Computed values

compound; space group; system; method; remark; result
amorphous GeSe; -; reaction Ge-Ge + CH3OH → Ge-OCH3 + H-Ge of one molecule with one Ge-Ge bond, at one 2.55 Å bond picked for a low transition state, with the attacked Ge bonded to 1 Se and 3 Ge, and the leaving Ge to 3 Se and 1 Ge at angles of 110°, 110° and 127° to the bond; r2SCAN+rVV10; "a learned potential made the glass; other bonds change too; the highest of 2 saddles; a higher saddle may lie on the way"; zero-point correction to the transition-state energy (relative to the free gas and the empty glass) -0.09 eV
gaseous ReBr2; -; name: rhenium dibromide; G0W0@ωB97X-D3(BJ)//ωB97X-D3(BJ); not checked against measurements; "binding energy of occupied level 7 (counted from the highest, with levels of like energy grouped) 12.6 eV; binding energy of occupied level 8 (counted from the highest, with levels of like energy grouped) 13.1 eV; binding energy of occupied level 9 (counted from the highest, with levels of like energy grouped) 13.8 eV; binding energy of occupied level 10 (counted from the highest, with levels of like energy grouped) 23.5 eV; binding energy of occupied level 11 (counted from the highest, with levels of like energy grouped) 24.0 eV"
amorphous mixed oxide of indium, gallium and zinc in the atomic proportions 3:2:1; -; "O atom (bonded to 3 In and 1 Zn; to 3 In without the defect; 2.27 Å from the defect) at interstitial H (charge -1; as a hydroxyl; nearest metals Zn at 2.4 Å, Zn at 2.6 Å, Ga at 2.7 Å, In at 2.7 Å and In at 3.0 Å)"; r²SCAN; "not checked against measurements; a learned potential made the glass; metals trap two of the electrons, and in HSE06 such forms are almost never as stable as charge +1; includes a lasting rearrangement of the glass; without the cell's charged background, about 0.2 eV higher per unit of positive charge; with the core hole its sign may differ"; "initial-state O 1s binding-energy shift (relative to its element's mean in the defect-free film) 0.07 eV; initial-state O 1s binding-energy shift (relative to the same atom without the defect) 0.16 eV"
wurtzite AlN with La replacing Al at the 180° domain wall on (10-10); -; zigzag inversion domain wall IDB*, defect charge 0, one defect in every 185 Å² of wall plane; LDA on r2SCAN+rVV10 geometries; not checked against measurements; size of its energy difference between the two domains 0.000 eV
wurtzite AlN; P63mc; Cd on Al's site, charge +1, spin 1, about C1 symmetry, nucleus: Al with 4 N at 1.87 to 1.91 Å, 1.91 Å from the atom with the most spin; PBEsol on HSE06 geometries; -; "quadrupole coupling eQVzz/h of ²⁷Al 4.37 MHz; net spin on the atom (in its Voronoi cell) 0.000 electrons"
Rh; Fm-3m; randomly placed F atoms on Rh sites, 12.0 per 100 lattice sites; PBEsol; the lattice partly rebuilt itself on relaxing; "shortest distance from F to the nearest F 2.24 Å; shortest distance from F to the nearest Rh 1.94 Å; shortest distance from Rh to the nearest Rh 2.36 Å"
gaseous MoO2H(iPr-amd); -; name: (N,N'-diisopropylacetamidinato)hydridodioxomolybdenum; PBE0-D3(BJ)//ωB97X-D3(BJ); not checked against measurements; "vertical ionization energy 8.30 eV; adiabatic ionization energy (the cation is rearranged) 6.12 eV; adiabatic electron affinity 0.98 eV; anion vertical detachment energy 2.21 eV"
F/Si(100)-(2×1) with F-Si-Si-F dimers; -; "etch step (*Si)2(*SiF)SiF → the surface without it + SiF2(g) (SiF2 leaving, with its neighbour's F; doped with As; As in place of a subsurface Si, two bonds from the site), A_cell = 1.18 nm²"; rev-vdW-DF2//r2SCAN+rVV10; "r2SCAN+rVV10 missed its lab check on barriers; a state is metallic, and so sensitive to the k-mesh; for the first to leave a perfect terrace; for very heavy doping, and the dopant's effect is uncertain by about 0.1 eV; the saddle may be that of another motion"; "activation barrier 3.26 eV; reverse barrier (from an intermediate) 0.87 eV; overall barrier (largest rise from any state to a later one, desorption included) 3.62 eV"
GaF3(01-12) carrying one additional GaF3 formula unit; -; added Ga atom (originally bonded to 6 F) carrying 2 C2H5 (the surface has 2 F fewer), 2.01 nm² slab cell; r2SCAN+rVV10; -; "Bader charge of the Ga atom 1.48 e; total Bader charge of the ligands -0.61 e; outward displacement of the Ga atom 0.98 Å; length of the Ga atom's shortest bond to the surface 1.99 Å; number of the Ga atom's remaining bonds to the surface 2"
bare α-quartz SiO2(0001), closed by siloxane bridges; -; reaction ZrCp(NMe2)3 → Zr(C5H5)(NMe2)2* + NMe2* (dissociative adsorption), 1.44 nm² cell; r2SCAN+rVV10; "another bond may react more easily; may be largely strain"; zero-point correction to the reaction energy (from the separated reactants to the product) 0.06 eV
N vacancy near the Si3N4/polar-GaN interfaces; -; 1.4 Å deep in GaN from interface 1, the Ga-polar (0001) face of GaN in contact with Si3N4, 4-fold Ga coordinated; r²SCAN; "one site in one model; a lower state of another sort isn't counted; the same calculation in HSE06 missed its lab check"; effective correlation energy U (charge 0) 0.26 eV
B-Nb2O5; C2/c; Au on Nb's site; HSE06; a further charge may be stable; "highest stable charge 4 e; lowest stable charge -4 e"
SiH3N(CH3)2 adsorbed on Si-terminated TaSi2(10-12) precovered with 6.5 I per nm²; -; slab cell with a surface area of 1.53 nm²; optB88-vdW//rev-vdW-DF2; "the same calculation in rev-vdW-DF2 missed its lab check on clean surfaces; the surface itself rearranges; an adsorbed state may be short-lived; it may split as it lands; the search may have missed a lower arrangement of the layer"; adsorption energy (negative if bound) -0.57 eV
N on Si's site near the interface of pseudomorphic Si0.75Ge0.25 on Si(001); -; 3.7 Å into the Si from interface 1, at a site bonded to 4 Si; HSE06; one site in one model; "net spin moment (charge state 0) 1 μB; length of the N atom's shortest bond, to Si (charge state 0) 1.836 Å; intrinsic atomic orbital (IAO) charge of the N atom (charge state 0) -0.96 e; largest Hirshfeld spin of one atom, on Si (charge state 0) 0.48 μB"
O vacancy (V_O) near the interface in Al-doped HfO2 on SiO2 on Si(001); -; 2.3 Å into the amorphous SiO2 from interface 2, the first interface of SiO2 with HfO2, total charge 0, reaction: Si-Si + H2 → Si-H + H-Si; r2SCAN+rVV10 + transition-state theory with a kT/h prefactor; "one path at one site in one model; not checked against measurements"; "log10 of the zero-point-corrected forward rate per second (at 125 °C) -10.3; log10 of the zero-point-corrected forward rate per second (at 400 °C) -0.6; log10 of the zero-point-corrected reverse rate per second (at 125 °C) -20.3; log10 of the zero-point-corrected reverse rate per second (at 400 °C) -6.5"
Nb4N3; I4/mmm; Zn in solid solution, Δμi ≤ 0 and vacancy E_f ≥ 0 as the only bounds on the rich limits, no limits from other compounds; r²SCAN; this method missed its lab check; "equilibrium activation energy of diffusion by Nb vacancies, from its most stable site (Nb-rich) 5.04 eV; equilibrium activation energy of diffusion by Nb vacancies, from its most stable site (N-rich) 3.41 eV"